Calculated properties

crystal	system	method	distance between the Ir–Ir neighbours stretched most by the load at 0% strain [Å]
Σ5 (210)[001] STGB in fcc Ir	pulled along its normal at 0 K with the lateral lattice held, 30-site bicrystal 3.9 Å across at its narrowest with boundaries 13 Å apart, 450 eV cutoff, strain counted from the clean bicrystal's length	r2SCAN	2.41